Simulation summary

formula  space group  system  method  remark  result
M-phase (P21/c) ZrO2 (001) film with 6 layers of metal ions and vacuum on both sides  -  4 H2O(ads) per side per cell, cell area 27 Å²  r²SCAN on r²SCAN+rVV10 geometries  the same calculation in r2SCAN+rVV10 missed its lab check  E_surf (mean of both faces, relative to the crystal and free H2O at 0 K) -0.9 J/m2; mean H2O uptake energy per molecule, relative to the adsorbate-free film (negative if downhill) -1.057 eV
TiO2 (anatase, 24 f.u.) with 2 of the Ti sites occupied by Ga and 1 of the O sites vacant  -  lowest-energy configuration found, zero stress  HSE06 on r²SCAN+rVV10 geometries  the same calculation in r2SCAN+rVV10 missed its lab check; these methods wrongly put other TiO2 phases below rutile  relative energy (rutile = 0) -86.7 meV per formula unit
F on O's site in amorphous In-Ga-Zn oxide (In:Ga:Zn = 1:2:1)  -  charge -1, as a fluoride ion, with two electrons trapped near it, with F bonded to Zn at 2.11 Å, In at 2.23 Å, In at 2.31 Å  r2SCAN meta-GGA  a learned potential made the glass  highest harmonic LVM wavenumber of the defect in a rigid host 333 cm^-1; net Bader charge of that fluorine atom -0.82 e
bare Mo(110) vs. the (0001) face of β-Si3N4 with 6.0 OH and 6.0 NH per nm²  -  initial uptake of MoCl5 after the inhibitor butanal (100 Pa; a layer with a one-molecule gap in each cell wherever it stays), precursor pressure of 10 Pa  transition-state theory on r²SCAN+rVV10 (no better than guessing on published processes)  this method missed its lab check on sticking probabilities; first steps on ideal surfaces, not a film's selectivity; the limits are for a further step that takes 1 s or no time; the slab has a lower form; this approach missed its lab check on selectivity; uptake on Mo(110) is rough; uptake on hydroxylated Si3N4 may be too high  lower limit of log10(uptake rate on Mo(110) / uptake rate on hydroxylated Si3N4) at 250 °C 0.0; lower limit of log10(uptake rate on Mo(110) / uptake rate on hydroxylated Si3N4) at 550 °C 3.2; upper limit of log10 of the uptake rate on Mo(110) over that on hydroxylated Si3N4 at 250 °C 4.8; upper limit of log10 of the uptake rate on Mo(110) over that on hydroxylated Si3N4 at 550 °C 4.7
neutral Se atom interacting with a neutral W atom in vacuum  -  lowest electronic state found, unrestricted calculation  scalar-relativistic MP2  unlike r2SCAN's  excess of α over β electrons at an interatomic distance of 1.3 Å 2; excess of α over β electrons at an interatomic distance of 1.4 Å 2; excess of α over β electrons at an interatomic distance of 1.5 Å 2; excess of α over β electrons at an interatomic distance of 1.6 Å 2; excess of α over β electrons at an interatomic distance of 1.8 Å 2
W  Im-3m  -  PBEsol + non-self-consistent spin-orbit coupling on rescaled r²SCAN geometries  not checked against measurements  area-normalized bulk ballistic conductance G_bal/A along [100] at 300 K 0.890 ×10¹⁵ S/m²
CaGe  Cmcm  r2SCAN structure, axes c < a < b  HSE06 + Boltzmann transport with a constant relaxation time  the same calculation in r2SCAN missed its lab check on Hall coefficients for a constant mean free path; the mean Hall coefficient's sign depends on the scattering that is assumed; so anisotropic that a polycrystal's value can lie far from the mean  ordinary low-field Hall coefficient R_H for B ∥ a at 295 K (negative for electrons) -6.14 ×10⁻¹⁰ m³/C; low-field Hall coefficient R_0 for H ∥ b at T = 295 K 11.1 ×10⁻¹⁰ m³/C; normal Hall coefficient at 295 K in a weak magnetic field parallel to c (negative for n-type conduction) 3.00 ×10⁻¹⁰ m³/C; directional mean of the ordinary Hall coefficient for ω_cτ ≪ 1 at 295 K (R_H < 0 for electrons) 2.65 ×10⁻¹⁰ m³/C
Ruddlesden-Popper Sr2TiO4 with 2 La and 2 Na substituting for Sr per 4 formula units  -  lowest arrangement found, stress-free, space group Cmm2, the ideal Ruddlesden-Popper cell's axes a ≤ b, single domain at 0 K and fixed strain  r²SCAN+rVV10 with PBEsol's Born charges and ε∞  this method missed its lab check; the cell is polar, so this may be a frozen ferroelectric's response  average static permittivity ⟨ε_s⟩ 35.9; static dielectric constant ε_0 in the a direction 42.8; static ε_r along b 44.1; static relative permittivity along the c axis 20.8
gas-phase formation of Sc(CH3)Cl2 and Al(CH3)2Cl from ScCl3 and Al(CH3)3 via ligand exchange  -  -  collision-limit rate theory on ωB97M-V//ωB97X-D3(BJ)  not checked against measurements; no saddle was found, and the real rate may be far lower; the pair may be trapped as a complex  log10 of an upper limit on the rate constant (cm³ molecule⁻¹ s⁻¹) at 100 °C in the high-pressure limit -13.9; log10 of an upper limit on the rate constant (cm³ molecule⁻¹ s⁻¹) at 200 °C in the high-pressure limit -12.6; log10 of an upper limit on the rate constant (cm³ molecule⁻¹ s⁻¹) at 300 °C in the high-pressure limit -11.8; log10 of an upper limit on the rate constant (cm³ molecule⁻¹ s⁻¹) at 400 °C in the high-pressure limit -11.2
reaction Al(CH3CH(CH3)O)(N(CH3)2)* → Al(N(CH3)2)* + CH3CH(CH3)O* on Al-terminated γ-TiAl(110)  -  -  harmonic transition-state theory on r²SCAN+rVV10//rev-vdW-DF2  the same calculation in rev-vdW-DF2 missed its lab check on barriers; the slab's lower magnetic state isn't used  200 °C forward rate constant, log10(k/s⁻¹) 3.4; 300 °C forward rate constant, log10(k/s⁻¹) 5.2; 400 °C forward rate constant, log10(k/s⁻¹) 6.4; log10 k_b (s⁻¹ per site, unit coverages) at 300 °C 10.2
gaseous TiCl(NH3)  -  name: amminechlorotitanium  ωB97M-V//ωB97X-D3(BJ)  a ground state's spin is unsure  ΔE_relax (cation, neutral geometry → cation geometry) -0.27 eV
beta-Si3N4  -  N_i center, net magnetization 1 μB (q = 0), 0 μB (q = -1), metastable geometry for q = -1  DD-r²SCAN + one-dimensional multiphonon theory with HSE06 coupling  other routes probably dominate; such values missed their lab check badly, and real capture can be far faster  hole trapping cross-section at 300 K, direct multiphonon mechanism, trap charge -1 before capture 3.2e-22 cm²